DFT results

Task: estimate the SCAN result for W2C (space group P-31m).
Answer: electronic DOS in a window of about ±0.4 eV centered on the Fermi energy 0.532 states/eV per atom

Task: estimate the DFT-PBE result for a Pb_Sn center in A15 SnV3 (25% Pb substitution) (remark: doubtful).
Answer: electronic DOS in a window of about ±0.4 eV centered on the Fermi energy 1.207 states/eV per atom

Task: estimate the DFT-PBEsol result for an Au_Pd center (site 2 of 4) in ordered PdSi0.25Ge0.75 (space group P2_1/m) (6.25% Au substitution).
Answer: electronic DOS in a window of about ±0.4 eV centered on the Fermi energy 0.287 states/eV per atom

Q: What does PBE+rVV10L give for an As_Se center (site 4 of 4) in WNbSe4 (space group P-3m1) (on 1 of 24 sublattice sites)?
A: The electronic DOS in a window of about ±0.4 eV centered on the Fermi energy is 0.418 states/eV per atom.

Q: What does DFT (LDA) give for PbGe (space group F-43m)?
A: The electronic DOS in a window of about ±0.4 eV centered on the Fermi energy is 0.107 states/eV per atom.

Task: estimate the SCAN result for a neutral Vac_Al center in AlTi2C MAX phase (32-atom simulation cell).
Answer: electronic DOS in a window of about ±0.4 eV centered on the Fermi energy 0.471 states/eV per atom

Q: What does DFT-PBE give for AgIn2Sr (space group P4/mmm)?
A: The electronic DOS in a window of about ±0.4 eV centered on the Fermi energy is 0.376 states/eV per atom.

Task: estimate the PBE+SOC result for LaAuSn (space group P63mc) (under +1.2% of biaxial strain in the (0001) plane).
Answer: electronic DOS in a window of about ±0.4 eV centered on the Fermi energy 0.217 states/eV per atom

Task: estimate the AM05 result for an As_S center (next to 1 Cu) in CuSrOS (space group Pm) (on 1 of 8 sublattice sites).
Answer: electronic DOS in a window of about ±0.4 eV centered on the Fermi energy 0.252 states/eV per atom

Q: What does DFT-PBEsol give for BaSrSbVO6 (space group Pm)?
A: The electronic DOS in a window of about ±0.4 eV centered on the Fermi energy is 0.154 states/eV per atom, the near-E_F spin polarization is 52.53 % and the maximum local spin moment is 0.402 Bohr magnetons.

Task: estimate the DFT (LDA) result for a neutral La vacancy in LaB6 (space group Pm-3m) (28-atom cell).
Answer: electronic DOS in a window of about ±0.4 eV centered on the Fermi energy 0.057 states/eV per atom

Q: What does DFT-r2SCAN give for TiN (space group I4/mmm)?
A: The electronic DOS in a window of about ±0.4 eV centered on the Fermi energy is 0.398 states/eV per atom.

Task: estimate the DFT-PBE result for a Cu_Pt center in NiPtFe (space group P3m1) (25% Cu substitution).
Answer: electronic DOS in a window of about ±0.4 eV centered on the Fermi energy 0.902 states/eV per atom, near-E_F spin polarization -52.71 %, net spin magnetisation per cell 14.34 Bohr magnetons and maximum local spin moment 2.820 Bohr magnetons

Q: What does DFT-PBE give for In3NAs2 (space group P3m1)?
A: The electronic DOS in a window of about ±0.4 eV centered on the Fermi energy is 0.124 states/eV per atom.

Task: estimate the RPBE result for Pb2Si4C5Ge (space group Cm) (remark: doubtful: the cells may differ in a second way, such as a distortion that only some of them made, so their differences needn't come from the stated change).
Answer: electronic DOS in a window of about ±0.4 eV centered on the Fermi energy 0.202 states/eV per atom

Task: estimate the DFT-r2SCAN result for a neutral Vac_Nb center in Ru2NbTi (space group Fm-3m) (32-atom simulation cell).
Answer: electronic DOS in a window of about ±0.4 eV centered on the Fermi energy 0.517 states/eV per atom

Q: What does DFT-PBE give for an Au_Pt center in InHgPt (space group P4_2/mmc) (25% Au substitution) (remark: doubtful: the k-mesh, or the interpolation on it, may be too coarse)?
A: The electronic DOS in a window of about ±0.4 eV centered on the Fermi energy is 0.383 states/eV per atom.

Task: estimate the DFT-PBE result for Ni5Al (space group C2/m) (remark: doubtful).
Answer: electronic DOS in a window of about ±0.4 eV centered on the Fermi energy 1.222 states/eV per atom and near-E_F spin polarization -19.76 %

Task: estimate the DFT-PBE result for Ni8As6BiSb (space group Fmm2).
Answer: electronic DOS in a window of about ±0.4 eV centered on the Fermi energy 0.608 states/eV per atom and alloy formation enthalpy from the Pmm2 parent compounds Ni4As3Bi and Ni4As3Sb -2.412 meV/atom

Q: What does PW91 give for an O_N center (site 3 of 3) in ordered Hf0.8Zr0.2N (space group Immm) (10% O substitution)?
A: The electronic DOS in a window of about ±0.4 eV centered on the Fermi energy is 0.318 states/eV per atom.

Q: What does DFT-PBEsol give for N substituting for C in HfWCGe (space group R3m) (1 in 7)?
A: The electronic DOS in a window of about ±0.4 eV centered on the Fermi energy is 0.425 states/eV per atom.

Task: estimate the DFT-PBEsol result for a neutral Vac_W center in TiWTaN3 (space group P3) (36-atom simulation cell).
Answer: electronic DOS in a window of about ±0.4 eV centered on the Fermi energy 0.236 states/eV per atom

Q: What does rev-vdW-DF2 give for a Ge_Si center (10-fold site) in NiTi3Si4 (space group Pm) (6.25% Ge substitution)?
A: The electronic DOS in a window of about ±0.4 eV centered on the Fermi energy is 0.518 states/eV per atom.

Q: What does DFT-PBEsol give for a neutral Vac_B center in CrB-type WB (28-atom simulation cell)?
A: The electronic DOS in a window of about ±0.4 eV centered on the Fermi energy is 0.376 states/eV per atom.